| crystal | system | functional | remark | ⁶⁹Ga quadrupole coupling constant [MHz] | Voronoi spin population of the atom [electrons] |
|---|---|---|---|---|---|
| wurtzite GaN | Mg–vacancy complex (Mg_{Ga}–V_{N}), charge +1, spin 1/2, about Cs symmetry, nucleus: Ga with 4 N at 1.93 to 2.00 Å, 6.25 Å from the atom with the most spin | DD-PBE0 on HSE06 geometries | this charge is never the stable one | 14.9 | 0.004 |